Calculated properties

| formula | space group | system | theory | remark | result |
|---|---|---|---|---|---|
| a-Ga-Zn-O (cation ratio Ga:Zn = 1:5) | - | Zn atom (bonded to 3 O and 1 H; to 4 O without the defect; 1.92 Å from the defect) at an O vacancy holding two H (charge 0; as two H on metals; the missing O was bonded to 4 Zn; nearest metals Zn at 1.6 Å, Zn at 2.1 Å, Zn at 2.1 Å, Zn at 2.7 Å and Zn at 3.5 Å) | DFT (r2SCAN) | such values missed their lab check; a learned potential made the glass; includes a lasting rearrangement of the glass | quadrupole coupling C_Q of ⁶⁷Zn 21.3 MHz; field-gradient asymmetry η 0.65 |
| bare RuAl(110) | - | ordered monolayer of the carboxylic acid C12H25NO2 (R-COOH → RCOO* + ½ H2, R = 11-aminoundecyl), 5.32 molecules per nm², 2 per cell | BEEF-vdW on rev-vdW-DF2 geometries | this kind of calculation missed its lab check; r2SCAN+rVV10's magnetism here may be an artefact; such changes were mostly too negative | change in work function on coating -1.78 eV |
| regular Si-N bond near the Si4O5N2/Si(001) interface | - | 0.9 Å into the Si from interface 1, total charge 0, reaction: Si-N + H2 → Si-H + H-N | RPBE | one path at one site in one model; not checked against measurements | forward barrier 1.31 eV; reverse barrier 1.89 eV; reaction energy (final less initial state) -0.58 eV |
| amorphous InGaZnO_x (In/Ga/Zn molar ratio 2/1/2) | - | H atom (neighbours Zn at 1.61 Å (which has 3 O), Ga at 1.84 Å (3 O); nearest O at 2.48 and 2.54 Å) at an O vacancy holding one H (charge -1; as H on metal; the missing O was bonded to 1 In, 1 Ga and 1 Zn; nearest metals Ga at 1.5 Å, Zn at 1.9 Å, In at 2.0 Å, Zn at 3.4 Å and Zn at 3.7 Å) | DFT (r2SCAN) | such values missed their lab check, which had only other elements; a learned potential made the glass; it may ionize in a larger cell; metals trap two of the electrons, and in HSE06 such forms are almost never as stable as charge +1 | quadrupole coupling C_Q of ²H 0.062 MHz; field-gradient asymmetry η 0.41 |
| Cd-doped InAlP2 (P-4m2, 1.4×10²¹ cm⁻³, 12.5% of Al sites substituted) | - | neutral dopants arranged periodically in an ordered alloy, fixed undoped r2SCAN cell, without spin-orbit interaction | LAK on r2SCAN geometries | the same calculation in HSE06 missed its lab check | optical effective mass along c (undoped host with as many holes in rigid bands) 0.758 m_e; optical effective mass perpendicular to c (undoped host with as many holes in rigid bands) 0.720 m_e |
| Pca2₁ HfO2 with 6.25% Gd on cation sites, compensated by vacancies on 1.56% of O sites | - | (111) film, -1% biaxial strain, Hf30Gd2O63 SQS cell, homogeneous polarization switching with polar and spacer layers interchanged | HSE06 on r2SCAN+rVV10 geometries | not checked against measurements | switching barrier 60.2 meV per formula unit |
| interstitial O in amorphous InGaZnO4 of low density (4.75 g/cm³) | - | at a site where it rests at charge 0 as a peroxide ion, with O bonded to In at 2.17 Å, In at 2.25 Å, and O bonded to Zn at 2.09 Å, In at 2.16 Å | HSE06 (relaxed in HSE06) | a learned potential made the glass; not checked against measurements, and a related check on crystals missed; one site in one model; includes a lasting rearrangement of the glass | transition level below conduction band (-1/-2) 1.66 eV; transition level above valence band (-1/-2) 1.16 eV |
| monoclinic HfO2(010) between Pt(111) electrodes | - | O atom (bonded to 1 Si at 1.68 Å and 2 Hf at 2.06 to 2.17 Å; bonded to the added Si; 3.9 Å into the monoclinic HfO2(010) from the electrode's outer plane) at Si on Hf's site (3.2 Å into the monoclinic HfO2(010) from the electrode's outer plane) in a stack | PBEsol ΔSCF on r2SCAN geometries | atoms' shifts narrowly missed their lab check; one small model of the interface; atoms move off their sites; the shift's zero is unsure by a few tenths of an eV | core-level O 1s binding-energy shift (relative to the mean line 3 to 5.5 Å from the metal in the monoclinic HfO2(010) without the defect) 0.60 eV; initial-state part of the O 1s shift (relative to the mean line 3 to 5.5 Å from the metal in the monoclinic HfO2(010) without the defect) 0.22 eV; final-state (screening) part of the O 1s shift (relative to the mean line 3 to 5.5 Å from the metal in the monoclinic HfO2(010) without the defect) 0.38 eV |
| thermal ALD of Ir on Ir(111) from Ir(C2H4)2Cp, then H2O | - | doses: 10 Pa for 2 s then 100 Pa for 10 s, with 5 s purges | a mean-field microkinetic model on r2SCAN+rVV10//rev-vdW-DF2 (worse than guessing on published processes) | this model missed its lab check; the model has no sink for the precursor's carbon, so any that stays limits growth; self-limited growth | net Ir growth per cycle (400 °C) 1.9 atoms/nm² |
| α-cristobalite SiO2(101) with 4.9 single silanols per nm² | - | band of the Hf-H stretch of HfH bonded to four O (one mode per cell) at the reacting site after the step O-Hf(OMe)3* → O-HfH(OMe)2* + H2C=O (earlier: Hf(OMe)4 monomer binds at O-H and loses OMe as MeOH), 1.6 nm² cell | r2SCAN+rVV10 | such values missed their lab check in r2SCAN+rVV10; the product may have lower forms | harmonic wavenumber 1726 cm-1; anharmonic wavenumber (Morse estimate) 1675 cm-1; harmonic wavenumber with D in place of H 1227 cm-1 |
| bare monoclinic ZrO2(-111) | - | surface O atom (bonded to 2 Zr, and to B of the adsorbate; level with the adsorbate-free surface's top heavy atom) beside intact adsorbed BF3, coverage 0.75 per nm² | r2SCAN on r2SCAN+rVV10 geometries | - | Bader charge of O (ground state) -1.46 e; Bader charge of O (with the core hole, counting its charge) -0.86 e |
| an O vacancy holding one H in amorphous In-Si oxide (In:Si = 14:1) | - | - | hybrid DFT (HSE06) | a learned potential made the glass; not checked against measurements; leaves out levels buried in the valence band; some of its traps are shallow in r2SCAN, and may ionise in a larger cell | standard deviation over sites of the filled Kohn-Sham defect level (charge -1) 0.33 eV |
| TiN(111), with a full layer of F in the places of the next N | - | recoil ejection of N from the surface, kick along the outward normal to the N atom, which has 6 N-Ti bonds to the surface and lies 2.45 Å below the highest atom, 0.93 nm² cell at 0 K | r2SCAN molecular dynamics | not checked against measurements | outward kinetic energy left to the N once it has escaped (estimated after a recoil of 17.59 eV) 0.56 eV; outward kinetic energy left to the N once it has escaped (estimated after a recoil of 18.81 eV) 2.71 eV |
| a-Ga-Zn-O (cation ratio Ga:Zn = 1:2) | - | Zn atom (bonded to 4 O; 3.18 Å from the defect) at interstitial H (charge -1; as H on metal; nearest metals Zn at 1.6 Å, Ga at 2.9 Å, Zn at 3.0 Å, Zn at 3.2 Å and Ga at 3.4 Å) | DFT (r2SCAN) | such values missed their lab check; a learned potential made the glass; usually not the lowest form at this charge | quadrupole coupling C_Q of ⁶⁷Zn 15.1 MHz; field-gradient asymmetry η 0.59 |
| ordered Hf0.5Zr0.5O2 | Pc | aluminum–hydrogen complex (Al_Hf–H_i), polar orthorhombic phase, Hf and Zr in alternate (001) planes, charge +1, spin 1/2, about C1 symmetry, nucleus: O with 2 Zr at 2.13 to 2.33 Å and 2 Hf at 2.17 to 2.22 Å, 2.75 Å from the atom with the most spin | hybrid DFT (HSE06) | a lower, rearranged state exists | isotropic ¹⁷O hyperfine coupling a -4.88 MHz; axial ¹⁷O hyperfine coupling b (A∥ = a + 2b) -3.96 MHz; quadrupole coupling eQVzz/h of ¹⁷O -1.50 MHz; field-gradient asymmetry η 0.50; net spin on the atom (in its Voronoi cell) 0.020 electrons; net s spin on the atom (in its PAW sphere) 0.001 electrons |
| amorphous In-Ga-Zn oxide (In:Ga:Zn = 4:1:1) | - | O atom (bonded to 3 In; 3.14 Å from the defect) at an O vacancy holding two H (charge +2; as one H on metal and a hydroxyl; the missing O was bonded to 4 In; nearest metals In at 2.1 Å, In at 2.3 Å, In at 2.5 Å, In at 2.6 Å and Ga at 3.3 Å) | LAK on r2SCAN geometries | such values missed their lab check; a learned potential made the glass | quadrupole coupling C_Q of ¹⁷O 5.54 MHz |
| Nb2N | P-31m | Os migration by the vacancy mechanism, on Nb's site, paired with a vacancy of Nb, rich limits set by the pure elements or spontaneous vacancies, ignoring other compounds | DFT (r2SCAN) | this method missed its lab check; diffusion in real samples may be far faster | activation energy of diffusion with equilibrium vacancies (Nb-rich) 5.46 eV; activation energy of diffusion with equilibrium vacancies (N-rich) 3.88 eV |
| CH3 on the Si-terminated tetragonal MoSi2(112) surface at an initial Br coverage of 6.5 atoms/nm² | - | simulation cell of 1.24 nm² in the surface plane | optB88-vdW//rev-vdW-DF2 | the same calculation in rev-vdW-DF2 missed its lab check on clean surfaces; the surface itself rearranges; the layer rearranges into a higher form than its reference, and a lower one may exist; the layer has a lower arrangement that the search missed | adsorption energy (negative if bound) -2.64 eV; change in adsorption energy from the clean surface (positive if weaker) 0.18 eV |
| B1 PbS | - | substitutional tungsten impurity at the lead site, Δμ_i = 0 for all elements, relative to the elemental phases | r2SCAN+rVV10 with HSE06 band edges | not checked against measurements | formation energy with Fermi level in mid gap 1.92 eV; most stable charge with Fermi level in mid gap 3 e |
| decomposition of CH3CCCCH2* to CH3CC* + CH2C* on the (110) face of RhAl terminated by both aluminum and rhodium and carrying 15.8 Al adatoms per square nanometer | - | simulation cell of 1.01 nm² in the surface plane | rev-vdW-DF2 | this method missed its lab check on clean surfaces' barriers; the surface itself rearranges; only an estimate, as no saddle converged | activation barrier from the adsorbed reactant 1.22 eV; reverse activation barrier from the separately adsorbed products 1.21 eV |
| a-Ga-Zn-O (cation ratio Ga:Zn = 2:1) | - | O atom (bonded to 2 Ga and 1 Zn at 1.84 to 1.97 Å), defect-free, melt-quenched sample 5 | DFT (r2SCAN) | such values missed their lab check; a learned potential made the glass | quadrupole coupling C_Q of ¹⁷O 5.37 MHz; field-gradient asymmetry η 0.20 |
| mono-F-terminated Ge(111), one F per top-layer Ge | - | etch step (*Ge)3GeF + H2O(g) → (*Ge)2GeF(OH) + *GeH (H2O breaking the Ge-Ge back bond), lateral cell area of 1.25 nm² | transition-state theory on RPBE//r2SCAN+rVV10 | r2SCAN+rVV10 missed its lab check on barriers | log10 of the rate of crossing the barrier in s⁻¹ (from the gas at 1 Torr, per free site, 25 °C) -29.7; log10 of the rate of crossing the barrier in s⁻¹ (from the gas at 1 Torr, per free site, 250 °C) -16.1; log10 of the rate of crossing the barrier in s⁻¹ (from the gas at 1 Torr, per free site, 600 °C) -8.7 |
| wurtzite GaN | P63mc | iron–germanium complex (Fe_Ga–Ge_Ga), charge +1, spin 5/2, about Cs symmetry, nucleus: Ga with 4 N at 1.94 to 1.95 Å, 3.18 Å from the atom with the most spin, mean of 2 alike | hybrid DFT (HSE06) | the sign means little, as η is near 1 | quadrupole coupling eQVzz/h of ⁶⁹Ga 3.57 MHz; field-gradient asymmetry η 0.97 |
| Ti(NMe2)4 adsorbed on hydroxylated bixbyite In2O3(111), with 3.4 bridging OH per nm² | - | molecularly adsorbed at 0.56 per nm² | HSE06-D3//r2SCAN+rVV10 | not checked against measurements; a bond of the surface opens | adsorption energy (negative if bound) -1.77 eV |